Calculated properties

crystal  space group  system  theory  remark  result
MgCdZnSe<sub>3</sub>  #186  -  HSE06  -  calculated VBM–CBM gap 2.10 eV
MgHgZn3S5  Imm2  -  PET-MAD-S 1.6 (machine-learned potential)  -  average volume per atom 21.4 Å^3/atom
HgCdSeTe  P3m1  -  SOGGA  -  E<sub>f</sub> -0.26 eV atom⁻¹
WMo<sub>2</sub>TaO<sub>8</sub>  #10  +2.25% shear strain between [100] and [001]  PET-OMAD-S (machine-learned potential)  -  E<sub>strain</sub> 5.489 meV per atom; shear component of the stress tensor 6.962 GPa
MgZnW<sub>2</sub>O<sub>8</sub>  #3  -  PBEsol  -  unit cell dimension a 4.683 Å; b-axis length 5.698 Å; c-axis lattice parameter 4.930 Å; ρ<sub>calc</sub> 7.389 g/cm³; average distance from each atom to its closest neighbor 1.881 Å; conventional unit cell angle β 90.50 degrees
GeSeTe  #11  -  rMS-RPBEl  -  DOS within ~0.2 eV of E<sub>F</sub> 0.057 states/eV per atom
Ag<sub>2</sub>FeCuP<sub>2</sub>O<sub>8</sub>  #81  +1.5% uniaxial strain along [001]  r2SCAN  -  unit cell dimension a 5.513 Å; c-axis lattice parameter 6.179 Å; ρ<sub>calc</sub> 4.642 g/cm³; average distance from each atom to its closest neighbor 1.725 Å; minimum first-shell distance around Fe 1.967 Å; maximum distance from Fe to its first-shell neighbors 1.967 Å
K3SbO4  P-43n  -  HSE06  -  calculated VBM–CBM gap 4.41 eV
Mn<sub>6</sub>NiBi<sub>2</sub>  #189  -2% biaxial strain in the (10-10) plane  MACE-MPA-0 (machine-learned potential)  -  E<sub>strain</sub> 2.862 meV per atom; half-trace of the in-plane stress tensor (compression negative) -1.508 GPa
AgCu  #123  -2% uniaxial strain along [100]  HSE06  doubtful  ⟨v<sub>F</sub>⟩ 14.96 10⁵ m/s
Ti4NiAg  P4/mmm  +1% biaxial strain in the (110) plane  r2SCAN  -  unit cell dimension a 2.968 Å; c-axis lattice parameter 10.84 Å; ρ<sub>calc</sub> 6.229 g/cm³; average distance from each atom to its closest neighbor 2.703 Å; minimum first-shell distance around Ti 2.587 Å; maximum distance from Ti to its first-shell neighbors 3.090 Å
Y2Si2O7  P21/m  -1% biaxial strain in the (010) plane  PBEsol  -  calculated VBM–CBM gap 5.21 eV
MoTaS<sub>4</sub>  #187  on the lattice of MoReS4  rev-vdW-DF2  -  reflectance R at λ = 589 nm 34.85 %; real refractive index (589 nm) 3.797; extinction coefficient at 589 nm 0.550; real refractive index (193 nm) 2.070; extinction coefficient at 193 nm 2.348
Hf<sub>2</sub>V<sub>3</sub>Co  #166  at 10 GPa  PBEsol  -  DOS within ~0.2 eV of E<sub>F</sub> 0.849 states/eV per atom
Ti<sub>2</sub>FeRuCo<sub>2</sub>Al<sub>2</sub>  #115  -  PBEsol  -  DOS within ~0.2 eV of E<sub>F</sub> 0.125 states/eV per atom; G<sub>H</sub> 129.5 GPa; VRH-averaged elastic modulus E 322.6 GPa; elastic modulus C<sub>11</sub> 382.4 GPa; elastic modulus C<sub>12</sub> 127.3 GPa; elastic modulus C<sub>13</sub> 123.6 GPa
Ag<sub>8</sub>Sn  #139  -  GFN1-xTB (tight binding)  -  incompressibility 128 GPa
Ca<sub>2</sub>Y<sub>2</sub>O<sub>4</sub>IBr  #99  -  r2SCAN  -  average volume per atom 20.6 Å^3/atom
U<sub>2</sub>TlSe<sub>6</sub>  #71  +1.2% biaxial strain in the (001) plane  r2SCAN  -  DOS within ~0.2 eV of E<sub>F</sub> 0.217 states/eV per atom; spin polarization around the Fermi energy 54.18 %; largest single-site spin moment (m<sub>max</sub>) 2.027 Bohr magnetons; E<sub>strain</sub> 2.269 meV per atom; half-trace of the in-plane stress tensor (compression negative) 1.125 GPa
Cu<sub>2</sub>MgCl<sub>4</sub>  #121  -  PBEsol  -  calculated VBM–CBM gap 1.61 eV
NiGeF<sub>4</sub>  #15  at 3 GPa  PBEsol  -  largest single-site spin moment (m<sub>max</sub>) 1.651 Bohr magnetons
Fe3Co3Ni2  Immm  -  PBEsol  -  incompressibility 223 GPa
CaSb2O4  I4/mmm  -  LDA  -  electron effective mass m* 0.32 m_e
FeIr<sub>3</sub>Ni<sub>2</sub>  #65  -  SevenNet-0 (machine-learned potential)  -  E<sub>f</sub> -0.01 eV atom⁻¹
U<sub>2</sub>Ta  #191  -  vdW-DF-cx  -  DOS within ~0.2 eV of E<sub>F</sub> 1.480 states/eV per atom; ⟨v<sub>F</sub>⟩ 2.125 10⁵ m/s
CrMnPd<sub>6</sub>  #123  -  PBEsol+SOC  -  DOS within ~0.2 eV of E<sub>F</sub> 1.290 states/eV per atom; largest single-site spin moment (m<sub>max</sub>) 3.795 Bohr magnetons; highest atom-resolved orbital moment m<sub>L</sub> in absolute value 0.057 Bohr magnetons
HfZrPt2Pd4  P4/mmm  -0.8% biaxial strain in the (110) plane  AM05  doubtful: the average over energy may be far from the value at the Fermi level itself, and can even change the other way  DOS within ~0.2 eV of E<sub>F</sub> 0.278 states/eV per atom
ZnCdMnNbO<sub>6</sub>  #1  spins alternating (100) planes  r2SCAN+rVV10  -  largest single-site spin moment (m<sub>max</sub>) 3.376 Bohr magnetons
SnZrSe<sub>2</sub>Te<sub>2</sub>  #8  -  rSCAN  -  calculated VBM–CBM gap 0.00 eV
InAlPSb  #11  -  HSE06  -  DOS within ~0.2 eV of E<sub>F</sub> 0.218 states/eV per atom
Y<sub>2</sub>Ag<sub>2</sub>Al<sub>3</sub>  #12  -  HSE06  -  E<sub>f</sub> -0.45 eV atom⁻¹
Ga2Al4N3P3  Cm  +2% biaxial strain in the (100) plane, other dimensions held  PBEsol  -  calculated VBM–CBM gap 0.17 eV
C2H4FNS  P-1  -  LDA  -  average volume per atom 9.9 Å^3/atom